Simulation summary

PBEsol+DMFT predicts that Nb3S4 (P63/m) has a highest long-lived on-site d-electron moment in the paramagnetic (PM) phase of 0.104 μB and a largest instantaneous d-electron local moment of 1.657 μB. PBEsol+DMFT gives CrIrTi2 (Fm-3m) a highest long-lived on-site d-electron moment in the paramagnetic (PM) phase of 0.674 μB, a largest instantaneous d-electron local moment of 2.066 μB and a quasiparticle mass enhancement factor m*/mb of 1.413.